Calculated properties

Hf4WC5 (R-3m), +0.8% uniaxial strain along [0001] by r2SCAN meta-GGA → density of states within about 0.2 eV of the Fermi level 0.174 states/eV per atom
beta-NbRu by SCAN → density of states within about 0.2 eV of the Fermi level 1.469 states/eV per atom, mean Fermi velocity 3.370 10⁵ m/s
Pt3CoGeSi3 (Pm), -1% biaxial strain in the (001) plane by GGA-PBEsol → density of states within about 0.2 eV of the Fermi level 0.280 states/eV per atom, energy relative to the unstrained cell 2.921 meV/atom, mean in-plane stress, positive in tension -3.210 GPa
Li$_3$Sb (lithium antimonide) (#123) by DFT-LDA → density of states within about 0.2 eV of the Fermi level 0.440 states/eV per atom, mean Fermi velocity 5.760 10⁵ m/s
CeAg2Ge2 (I4/mmm) by r2SCAN meta-GGA (remark: doubtful) → density of states within about 0.2 eV of the Fermi level 0.307 states/eV per atom, spin polarisation near the Fermi level 27.72 %
Ti3V2CN4 (R-3m) by r2SCAN+rVV10 → density of states within about 0.2 eV of the Fermi level 0.468 states/eV per atom
Th$_3$Si$_2$ (#127) by GGA-PBEsol → density of states within about 0.2 eV of the Fermi level 0.810 states/eV per atom
NaSb (Fd-3m) by GGA-PBEsol → density of states within about 0.2 eV of the Fermi level 0.566 states/eV per atom